Calculated properties

crystal	system	method	remark	nuclear quadrupole coupling constant C_Q of ⁷¹Ga [MHz]
low-density amorphous structure of InGaZnO₄ at 5.53 grams per cubic centimetre	Ga atom (bonded to 5 O; 3.67 Å from the defect) at an O vacancy holding one H (charge -1; as H on metal; the missing O was bonded to 1 Ga and 3 Zn; nearest metals Zn at 2.0 Å, Ga at 2.2 Å, Zn at 2.5 Å, Zn at 2.5 Å and Zn at 2.7 Å)	HSE06 on r2SCAN geometries	such values missed their lab check; a learned potential made the glass; it may ionize in a larger cell; metals trap two of the electrons, and in HSE06 such forms are almost never as stable as charge +1	-9.1